First-principles data

formula, symmetry, case, method, formation enthalpy [eV]
ordered Sn₀.₀₆₂₅Ge₀.₈₇₅Si₀.₀₆₂₅, "R3m, #160", "neutral Cuᵢ defect, vs. pure elements, 48 atoms/cell", MACE-MPA-0 (machine-learned potential), 1.27